InGaZnO₄ with an amorphous structure, Zn atom (bonded to 4 O; 3.41 Å from the defect) at interstitial H (charge -1; as a hydroxyl; nearest metals Zn at 2.4 Å, Ga at 2.7 Å, In at 2.8 Å, In at 2.9 Å and Zn at 3.3 Å) by DFT (r2SCAN) (remark: such values missed their lab check; a learned potential made the glass; metals trap two of the electrons, and in HSE06 such forms are almost never as stable as charge +1; includes a lasting rearrangement of the glass) -> ⁶⁷Zn C_Q -15.2 MHz, electric-field-gradient (EFG) asymmetry η 0.41
bare Ru(0001) as against amorphous Al₂O₃ with 7.2 × 10¹⁴ OH/cm², initial uptake of (2,4-dimethylpentadienyl)(ethylcyclopentadienyl)ruthenium with no inhibitor, P_prec = 10 Pa by transition-state theory on r²SCAN+rVV10 (no better than guessing on published processes) (remark: this method missed its lab check on sticking probabilities; first steps on ideal surfaces, not a film's selectivity; one patch of a glass that a learned potential made; the slab has a lower form; this approach missed its lab check on selectivity; uptake on Ru(0001) may be too high) -> log10[uptake rate on Ru(0001) / uptake rate on Al₂O₃] at 150 °C 8.3, log10[uptake rate on Ru(0001) / uptake rate on Al₂O₃] at 250 °C 7.9, log10[uptake rate on Ru(0001) / uptake rate on Al₂O₃] at 350 °C 7.7
Cl-doped amorphous In-Ga-O (one Cl_O, In:Ga = 1:1), O site with Ga–O = 2.02 Å and In–O = 2.09, 2.17, 2.33 Å before defect formation by HISS (remark: a learned potential made the glass; not checked against measurements; one site in one model; the ion has left its site, so it's more like an interstitial near a neutral vacancy) -> transition level ε(1+/1-) measured down from the CBM 0.24 eV
gas-phase dissociative ionization e⁻ + SbHMe2 → SbMe2⁺ + H + 2 e⁻ by PBE0-D3(BJ)//ωB97X-D3(BJ) (remark: not checked against measurements) -> 0 K thermochemical threshold energy 10.23 eV
amorphous multicomponent oxide with In, Ga and Zn cations in a mole ratio of 4:1:1, O atom (bonded to 3 In and 1 Zn at 2.08 to 2.22 Å), melt-quench model no. 3, without defects by DFT (r2SCAN) (remark: such values missed their lab check; a learned potential made the glass) -> NQCC C_Q for ¹⁷O -2.66 MHz, electric-field-gradient (EFG) asymmetry η 0.26
ZnF* + H* → Zn* + HF* on the Ir(111) surface by rev-vdW-DF2 (remark: this method missed its lab check; the saddle is only one stage's, and another may be higher; DFT didn't follow the whole path; the top lies below the separated reactants or products) -> barrier height from the separately adsorbed reactants 0.76 eV
polar orthorhombic (Pca21) ZrO2 with Y on 6.25% of the cation sites and compensating vacancies on 1.56% of the O sites, clamped to the polar phase's (111) plane at -1% biaxial strain, in its own lowest orientation, one quasi-random Zr30Y2O63 cell by DFT-PBEsol (remark: not checked against measurements) -> shortest pseudocubic lattice parameter 5.058 Å, intermediate axis length of the pseudocubic unit cell 5.084 Å, longest pseudocubic axis 5.239 Å
bare Cu(111), C atom (bonded to 3 H and N; one of 3 alike) of intact adsorbed NMe3, coverage 1.14 per nm² by PBEsol ΔSCF on r²SCAN+rVV10 geometries (remark: not checked against measurements) -> core-level C 1s binding-energy shift (relative to C bonded to 3 H and N in gaseous NMe3, after adding the adsorbate-free surface's work function) -0.78 eV
Ta(NtBu)(NEt2)3 adsorbed on hydroxylated monoclinic HfO2(-111), with 2.3 terminal OH, 2.3 bridging OH and 2.3 H2O per nm², coverage 0.57 per nm², intact by rev-vdW-DF2//r²SCAN+rVV10 (remark: not checked against measurements) -> adsorption energy, defined as E(adsorbate/surface) − E(surface) − E(free adsorbate) -1.10 eV
the gas-phase reaction InMe(NH2)2 → In(NH2)2 + Me by ωB97M-V//PBE0-D3(BJ) (remark: not checked against measurements) -> bond dissociation enthalpy (BDE) at 298 K 273.1 kJ/mol, free energy change ΔG for the reaction at 298 K, 1 bar 230 kJ/mol, free energy change ΔG for the reaction at 500 K, 1 bar 199 kJ/mol, free energy change ΔG for the reaction at 700 K, 1 bar 169 kJ/mol
Ar + Sb system (two neutral atoms in free space), lowest electronic state found, classical scattering, repulsive part of the potential, vs. center-of-mass energy by scalar-relativistic PBE0 (remark: not checked against measurements) -> cross section for momentum transfer at an energy of 100 eV 4.70 Å², cross section for momentum transfer at an energy of 300 eV 2.75 Å², cross section for momentum transfer at an energy of 1000 eV 1.40 Å², cross section for momentum transfer at an energy of 3000 eV 0.681 Å²
the product complex of the gas-phase ligand exchange Rh(hfac)(CO)2 + AlH3 → RhH(CO)2 + AlH2(hfac), singlet; hfac: hexafluoroacetylacetonate by ωB97X-D3(BJ) -> Rh-O bond length (bond that breaks during the reaction) 3.34 Å, Mayer bond order for the rhodium–oxygen bond that undergoes cleavage in the reaction 0.00, Al-H bond length (bond that breaks during the reaction) 1.94 Å, Mayer bond order for the aluminum–hydrogen bond that undergoes cleavage in the reaction 0.31, Rh–H distance (bond formed in the reaction) 1.64 Å, Rh-H MBO (bond formed on reaction) 0.61
the gas-phase reaction GeH2(C2H4) → GeH2 + C2H4 by a collision-limit estimate on ωB97M(2)//PBE0-D3(BJ) (remark: not checked against measurements) -> common logarithm of an upper bound on the high-pressure-limit rate constant in s⁻¹ at 200 °C 9.2, common logarithm of an upper bound on the high-pressure-limit rate constant in s⁻¹ at 300 °C 10.5, common logarithm of an upper bound on the high-pressure-limit rate constant in s⁻¹ at 400 °C 11.4
pristine TiN(100) against an amorphous HfO₂ surface carrying 6.7 OH groups per nm², initial uptake of MoO2Cl2 after the inhibitor pyridine (100 Pa; a full layer wherever it stays), P_prec = 10 Pa by transition-state theory on rev-vdW-DF2//r²SCAN+rVV10 (no better than guessing on published processes) (remark: this method missed its lab check on sticking probabilities; first steps on ideal surfaces, not a film's selectivity; one patch of a glass that a learned potential made; this approach missed its lab check on selectivity; uptake on TiN(100) is rough) -> log₁₀ of the uptake selectivity ratio, TiN(100) over HfO₂, at 550 °C 0.4
tetragonal polymorph of HfO₂ (P42/nmc) with cerium replacing 25% of the host cations, fully relaxed, single Hf₂₄Ce₈O₆₄ SQS by r²SCAN+rVV10 (remark: the tetragonal cell is distorted, and is tetragonal only on average) -> Ce effective coordination number 7.6, mean bond length at Ce sites 2.311 Å, Hf effective coordination number 6.4, mean bond length at Hf sites 2.134 Å, O effective coordination number 3.3, mean bond length at O sites 2.172 Å
the gas-phase dissociative electron attachment e⁻ + InMe3(py) → InMe2(py)⁻ (as loosely held pieces) + CH3, py: pyridine by ωB97M-V//ωB97X-D3(BJ) (remark: not checked against measurements) -> 0 K thermochemical threshold energy 1.93 eV